With PET-OMat-S (machine-learned potential), we obtain for Pt3Cu (I4/mmm) a formation energy of -0.09 eV/atom.

With DFT-PBEsol, we obtain for ordered Mg0.25Cd0.75F2 (Immm) a mean electronic relative permittivity of 2.495 and a long-wavelength refractive index (mean over directions) of 1.579.